Calculations on the magnesium gallium niobium nitride Mg2GaNbN4 [Pmn21] with DFT-r2SCAN yield a CBM effective mass of 1.20 m₀.
With DFT-r2SCAN, we obtain for Cs3(B12H12)Br [R-3m] a CBM effective mass of 0.42 m₀.
Calculations on YPS4 [C2/m] with r2SCAN+rVV10 yield a CBM effective mass of 1.10 m₀.
Calculations on the hafnium zirconium nickel antimonide Hf2ZrNi4Sb4 [I-42m] with DFT-r2SCAN yield a CBM effective mass of 0.85 m₀.
With DFT-r2SCAN, we obtain for the mercury plutonium vanadium oxide HgPuV2O8 [C2/m] a CBM effective mass of 24.00 m₀.
Calculations on K2PbP2O7 [P-1] with DFT-r2SCAN yield a CBM effective mass of 1.30 m₀.
With r2SCAN+rVV10, we obtain for Pu4PCl5 [C2/m] a CBM effective mass of 8.00 m₀.
With r2SCAN+U, we obtain for the potassium lutetium iron oxide KLuFeO3 [Cmcm] a CBM effective mass of 0.64 m₀.
Calculations on LaBiTe [Pnma] with r2SCAN+rVV10 yield a CBM effective mass of 0.46 m₀.
With r2SCAN+U, we obtain for the barium lanthanum vanadium oxide BaLa2VO5 [Immm] a CBM effective mass of 1.20 m₀.
With DFT-r2SCAN, we obtain for ErYCu2O2S2 [P4mm] a CBM effective mass of 0.37 m₀.
With DFT-r2SCAN, we obtain for CsReO2Cl4 [P21/c] a CBM effective mass of 27.00 m₀.
Calculations on C16H12 [P21/c] with r2SCAN+rVV10 yield a CBM effective mass of 4.50 m₀.
With DFT-r2SCAN, we obtain for the calcium lanthanum ruthenium oxide CaLa2RuO6 [P21/c] a CBM effective mass of 10.00 m₀.
Calculations on the strontium lanthanum neptunium nitride Sr2La3NpN6 [C2/m] with DFT-r2SCAN yield a CBM effective mass of 0.65 m₀.
Calculations on C14H12CoN8 [P-1] with r2SCAN+rVV10 yield a CBM effective mass of 13.00 m₀.
With r2SCAN+rVV10, we obtain for SiC3H9Cl [P21/m] a CBM effective mass of 0.55 m₀.
With r2SCAN+rVV10, we obtain for the lithium barium gallium selenide LiBa2GaSe4 [P21/m] a CBM effective mass of 0.46 m₀.
Calculations on C15H13Cl2NOS [P-1] with r2SCAN+rVV10 yield a CBM effective mass of 3.30 m₀.
Calculations on Tl2MnGeBr6 [R-3] with r2SCAN+U+rVV10 yield a CBM effective mass of 0.55 m₀.
With DFT-r2SCAN, we obtain for the strontium palladium oxide SrPdO3 [Pnma] a CBM effective mass of 1.90 m₀.
Calculations on the cobalt chromium oxide Co3CrO8 [Cc] with r2SCAN+U yield a CBM effective mass of 3.60 m₀.
With r2SCAN+rVV10, we obtain for the cesium yttrium neptunium selenide Cs3Y3NpSe8 [R-3m] a CBM effective mass of 3.70 m₀.
With DFT-r2SCAN, we obtain for the neodymium copper oxide Nd4Cu2O7 [C2/m] a CBM effective mass of 0.48 m₀.
With r2SCAN+U+rVV10, we obtain for the cesium thallium cobalt bromide Cs3TlCo2Br8 [P-3m1] a CBM effective mass of 25.00 m₀.
With DFT-r2SCAN, we obtain for LaCmS3 [Pnma] a CBM effective mass of 0.50 m₀.
With DFT-r2SCAN, we obtain for AgB4O6F [C2] a CBM effective mass of 0.70 m₀.
Calculations on MgTeCl6 [C2/m] with r2SCAN+rVV10 yield a CBM effective mass of 0.98 m₀.
Calculations on Li3TeS3Br [R3m] with DFT-r2SCAN yield a CBM effective mass of 0.50 m₀.
With DFT-r2SCAN, we obtain for CsTl2In3F12 [R-3m] a CBM effective mass of 0.72 m₀.
Calculations on the sodium thallium ruthenium chloride Na2TlRuCl8 [P2/m] with r2SCAN+rVV10 yield a CBM effective mass of 43.00 m₀.
With DFT-r2SCAN, we obtain for AgInGeS3 [Cmcm] a CBM effective mass of 0.46 m₀.